A neutral gallium vacancy in Zr-Ga-Sn compound Zr5GaSn3 (P6_3/mcm) (in the gallium-rich limit) was studied in r2SCAN meta-GGA, where its defect formation energy equals 1.68 eV.
Within r2SCAN meta-GGA, a neutral vanadium vacancy in V-Ru-Zn compound V2Ru3Zn (P4/mmm) (in the vanadium-rich limit) is found to have a defect formation energy of 2.47 eV.
Within HSE06 hybrid DFT, erbium on the lithium site in lithium titanium oxide (Li2Ti6O13) (C2/m) (remark: further charges may be stable; 4f levels left out) is found to have a (+2/+1) charge transition level above the VBM of 4.01 eV and a (+2/+1) charge transition level below the CBM of 0.62 eV.
Within r2SCAN+rVV10, a self-trapped hole in Re6Se7I4 (R3c) (remark: no self-trapped carrier was found) is found to have a trapping energy E_trap of 0.00 eV.